Calculated properties

a-SiO$_2$ slab with 4.1 surface OH per nm², reaction [CHO2]* + Ru(EtCp)2 → EtCp* + [CHO2]Ru(EtCp) (Ru(EtCp)2 = bis(ethylcyclopentadienyl)ruthenium) at a full inhibitor layer of HCOOH (bound by HCOOH + OH* → CHO2* + H2O; 4.1 per nm²), less one molecule per cell,, in-plane cell area 1.45 nm², pressure of the gas 10 Pa by transition-state theory on optB88-vdW//r2SCAN+rVV10 (remark: not checked against measurements; from a constrained structure, not a true saddle; one patch of a glass that a learned potential made; the constraint may raise the top; the separated products may be too high; the slab has a lower form; with estimated vibrations) => log10(r$_{net}$ / s⁻¹) per site at 150 °C, competing reactions neglected -31.6, log10(r$_{net}$ / s⁻¹) per site at 250 °C, competing reactions neglected -26.2, log10(r$_{net}$ / s⁻¹) per site at 350 °C, competing reactions neglected -22.5
bare Ru(0001), reaction Hf(NMe2)4 → C8H23HfN4* + H* (by C-H scission; Hf(NMe2)4 = tetrakis(dimethylamido)hafnium) at a full inhibitor layer of trimethylamine (bound by NMe3 → C3H8N* + ½ H2; 3.2 per nm²), less one molecule per cell,, 1.57 nm² cell, gas at 10 Pa by transition-state theory on r2SCAN+rVV10 (remark: not checked against measurements; assumes that the H is carried off; with estimated vibrations) => log10(r$_{net}$ / s⁻¹) per site at 150 °C, competing reactions neglected -1.3, log10(r$_{net}$ / s⁻¹) per site at 250 °C, competing reactions neglected -2.4, log10(r$_{net}$ / s⁻¹) per site at 350 °C, competing reactions neglected -3.0
amorphous Si$_3$N$_4$ film surface with NH$_2$ and NH site densities of 4.3 and 4.3 nm⁻², respectively, reaction N-H* + Ru(EtCp)2 → N-Ru(EtCp)* + EtCpH (Ru(EtCp)2 = bis(ethylcyclopentadienyl)ruthenium) at a full inhibitor layer of benzoic acid (bound by PhCOOH + NH2* → C7H5O2* + NH3; 4.3 per nm²), less one molecule per cell,, in-plane cell area 1.16 nm², pressure of the gas 10 Pa by transition-state theory on optB88-vdW//r2SCAN+rVV10 (remark: not checked against measurements; from a constrained structure, not a true saddle; its edge-sharing tetrahedra may be unusually reactive; one patch of a glass that a learned potential made; the final products' energy is unknown; the slab has a lower form; with estimated vibrations) => log10(r$_{net}$ / s⁻¹) per site at 150 °C, competing reactions neglected -52.5, log10(r$_{net}$ / s⁻¹) per site at 250 °C, competing reactions neglected -42.8, log10(r$_{net}$ / s⁻¹) per site at 350 °C, competing reactions neglected -36.1
a-Al$_2$O$_3$ slab with 7.2 surface OH per nm², reaction MoCl5 → MoCl4* + Cl* at a full inhibitor layer of CF3C2H4SH (bound by CF3C2H4SH + OH* → C3H4SF3* + H2O; 2.7 per nm²), in-plane cell area 1.11 nm², pressure of the gas 10 Pa by transition-state theory on HSE06-D3(BJ)//r2SCAN+rVV10 (remark: not checked against measurements; a product has no bond to the surface, and might desorb; a surface atom is drawn up, over an unknown barrier; from a constrained structure, not a true saddle; one patch of a glass that a learned potential made; other bonds change too; the product can fall back, so it assumes a further step that takes 1 s; the slab has a lower form; with estimated vibrations) => log10(r$_{net}$ / s⁻¹) per site at 250 °C, competing reactions neglected -2.2, log10(r$_{net}$ / s⁻¹) per site at 400 °C, competing reactions neglected -0.3, log10(r$_{net}$ / s⁻¹) per site at 550 °C, competing reactions neglected -2.1